First-principles data

[DD-RSH-CAM] C₇H₁₀O₅ (space group P2₁), external pressure of 1 GPa: computed smallest direct gap = 9.595 eV